DFT results

Crystal; Symmetry; System; Functional; Remark; Result; lab value
Si5CGe4; R3m, rhombohedral; uniaxially strained by -1% along [0001]; HSE; -; "electronic density of states near the Fermi level (within about 0.2 eV) 0.034 states/eV per atom; energy relative to the unstrained structure 1.263 meV atom⁻¹; uniaxial tensile stress (negative in compression) -2.129 GPa"; -
Lu6P3TeSe2; C2/m, monoclinic; -; r²SCAN; -; computed band gap Eg 0.00 eV; -
ordered PbSi0.25Ge0.75; R3m, rhombohedral; -; MACE-MPA-0 (machine-learned potential); -; minimum optical phonon frequency ω_min at the Γ point (imaginary modes negative) 11.42 cm⁻¹; -
PdZrGeSi; Pmn21, orthorhombic; -; vdW-DF-C09; doubtful: it includes the strain energy of another functional's geometry; formation energy from the elements -0.60 eV per atom; -
CsAlBiH; P3m1; -; GGA-PBEsol; -; "harmonic mean of the directional hole effective masses 0.104 m_0; Voigt–Reuss–Hill shear modulus 14.44 GPa; Young's modulus (Voigt–Reuss–Hill average) 36.10 GPa; c11 58.30 GPa; c12 18.29 GPa"; -
Sc2LaNO2; P-3m1, trigonal; -; r²SCAN; -; ρλ along the c-axis 33.07 10⁻¹⁶ Ω m²; -
γ-tellurium(IV) oxide; -; sheared by +1.5% between the [010] and [001] axes; N12; -; static dielectric constant ε0 15.0; unstrained TeO2 (P41212): static permittivity = 23.4 (single crystal, 298 K)
Hf2CSe; R-3m, rhombohedral; -; GGA-PBEsol; -; "electronic density of states near the Fermi level (within about 0.2 eV) 0.309 states/eV per atom; Fermi velocity averaged over the Fermi surface 3.661 10⁵ m/s; Voigt–Reuss–Hill shear modulus 101.7 GPa; Young's modulus (Voigt–Reuss–Hill average) 253.5 GPa; c11 304.4 GPa; c12 91.58 GPa"; -
ordered Sr0.25Ca0.75O; Pm-3m, cubic; +1% biaxial strain parallel to (001); r2SCAN+D3(BJ)-ATM; -; "energy relative to the unstrained structure 2.202 meV atom⁻¹; mean in-plane stress (negative in compression) 2.357 GPa"; -
MoS3 (molybdenum(VI) sulfide); Imma, orthorhombic; -2% biaxial strain parallel to (001); r²SCAN; -; "electronic density of states near the Fermi level (within about 0.2 eV) 0.707 states/eV per atom; energy relative to the unstrained structure 8.693 meV atom⁻¹; mean in-plane stress (negative in compression) -3.430 GPa"; -
Ni2Sc2Ge; Immm, orthorhombic; +1% biaxial strain parallel to (010); r2SCAN+rVV10; -; "electronic density of states near the Fermi level (within about 0.2 eV) 0.668 states/eV per atom; energy relative to the unstrained structure 2.209 meV atom⁻¹; mean in-plane stress (negative in compression) 2.266 GPa"; -
chalcopyrite copper aluminum selenide; I-42d, tetragonal; -; HSE; -; computed minimum direct band gap 2.298 eV; band gap = 2.67 eV (direct)